DFT results

* hexagonal GaTe (P63/mmc), Pt substituting for Te, 1 in 16: MACE-MPA-0+D3(BJ) (machine-learned potential) substitution energy 1.47 eV
* CmCd3O4 (Pm-3m, #221): DFT-HSE06 shear modulus (Hill average) 49.86 GPa, Young's modulus (Hill average) 133.3 GPa, largest spin moment on one atom 6.508 μB, energy of mixing from CmO and CdO in the Fm-3m structure -97.22 meV/atom, Poisson's ratio (Hill average) 0.336, longitudinal speed of sound in a polycrystal 4.640 km/s
* RhKTe2 (R3m, #160), Mn(Rh), 1 in 7: DFT-r2SCAN net spin moment of the cell 4 μB, largest spin moment on one atom 4.204 μB
* Pd2Se3(010) (Pbcn, #60), 13.0 Å film: HSEsol (remark: doubtful: it includes the strain energy of another functional's geometry) surface energy 0.64 J/m2
* SrPdNiZn (R3m): DFT-PBEsol elastic Debye temperature 260.9 K
* K3CrH6 (Fm-3m), (110) surface, 5.9 Å film: DFT-r2SCAN largest spin moment on one atom 2.319 μB
* Ir5TiSc4 (P4/mmm, #123): MS-B86bl calculated band gap 0.00 eV
* Fe4V3TaP4 (Pm, #6): AM05 (remark: doubtful: it includes the strain energy of another functional's geometry) energy of mixing from VFeP and TaFeP in the Pnma structure 4.553 meV/atom
* Pt4HfSe10 (P-3m1, #164), H(i)^{0}, 45-atom cell, from the pure elements: rev-vdW-DF2 (remark: doubtful: it includes the strain energy of another functional's geometry) formation energy 1.01 eV
* InCoTiHf(110) (P4mm, #99), 4.2 Å film: PET-OMat-S (machine-learned potential) surface energy 1.21 J/m2
* YLuTa2O8 (C2): DFT-r2SCAN formation energy -3.57 eV/atom
* Mn2VAs (Fm-3m, #225), Ge(As), 1 in 8: HLE17 density of states within about 0.4 eV of the Fermi level 0.514 states/eV per atom
* MoTa2S5Se (Cm, #8), free-standing 2D crystal, 1 layer: MS1 (remark: doubtful) work function 5.90 eV
* Ga5In2Sb7 (P1, #1): DFT-r2SCAN lattice constant a 4.420 Å, lattice constant b 7.644 Å, lattice constant c 13.29 Å
* FeOBr (P2/c): vdW-DF-cx largest spin moment on one atom 3.672 μB
* GaLaSe2(110) (Pmc2_1, #26), 10.2 Å film: DFT-HSE06 ionization potential 4.63 eV